DFT results

| formula | case | functional | remark | adsorbate net charge from Bader analysis [e] | work function change upon adsorption [eV] |
|---|---|---|---|---|---|
| SiI4 on Ru(0001) precovered with 0.25 ML O in hcp sites, (2×2) cell | molecular adsorption, coverage 0.99 nm⁻² | r2SCAN+rVV10 | at best metastable, as a reacted form is lower in r2SCAN+rVV10 | 0.56 | -0.42 |